{"formula": "BaBe₅P₄", "sg": "I-4m2", "xc": "r2SCAN", "atomic volume [Å^3/atom]": 16}
{"formula": "NaPd₂", "sg": "Fd-3m", "xc": "r2SCAN", "heat of formation [eV/atom]": -0.2}
{"formula": "CrAgAl₂", "sg": "P-3m1", "xc": "r2SCAN", "remark": "the magnetic order is undecided", "magnetic moment per atom [μB/atom]": 0.0}
{"formula": "Mn₂BiAs", "sg": "Pnma", "xc": "r2SCAN", "maximum atomic magnetic moment μ_max [Bohr magnetons]": 3.95, "μ_0M_s [T]": 1.08, "magnitude of the spin polarization at the Fermi level [%]": 16, "min(E_non-FM) − E_FM [meV per magnetic atom]": 43}
{"formula": "TiGeRuO₆", "sg": "Pc", "xc": "r2SCAN", "heat of formation [eV/atom]": -2.1}
{"formula": "Ti₂RuO", "sg": "P2₁/m", "xc": "r2SCAN", "atomic volume [Å^3/atom]": 13}
{"formula": "Co₂Sb₂Se₅", "sg": "P2/m", "xc": "r2SCAN+rVV10", "remark": "the magnetic order is undecided", "magnetic moment per atom [μB/atom]": 0.1}
{"formula": "Th7Cd2As5", "sg": "Cmmm", "xc": "r2SCAN", "heat of formation [eV/atom]": -1.1}
{"formula": "Zn₃N₂", "sg": "Pmma", "case": "spin-paired calculation", "xc": "r2SCAN", "calculated VBM–CBM gap [eV]": 0.0, "experimental value": "Zn3N2 (Ia-3): optical gap 1.52 eV (film, direct transition assumed, optical absorption)"}
{"formula": "B₂O₃", "sg": "Cc", "xc": "r2SCAN", "heat of formation [eV/atom]": -2.5, "experimental value": "B2O3 (phase not stated): formation enthalpy -1273.5 kJ/mol (298.15 K)"}
{"formula": "Ni4AlPSe4", "sg": "P3m1", "xc": "r2SCAN+rVV10", "atomic volume [Å^3/atom]": 18}
{"formula": "KLiGe2", "sg": "I-42d", "xc": "r2SCAN", "magnetic moment per atom [μB/atom]": 0.0}